DFT results

Task: estimate the PBEsol ΔSCF on r2SCAN+rVV10 geometries result for an O atom (in HO2; bonded to O, and to 2 Hf of the surface) of reacted H2O2 (split into HO2 (on Hf) and H (on O)) on bare monoclinic HfO2(-111) (coverage 0.76 per nm²) (remark: its lab check passed, but had no case like this; other products may be lower; less sure, as electrons probably drifted into a level that the hole pulls down).
Answer: O 1s binding energy (referenced to the vacuum level of the adsorbate-free surface, calibrated to one measured line) 537.45 eV and EB(O 1s) − EB(substrate O 1s) 1.80 eV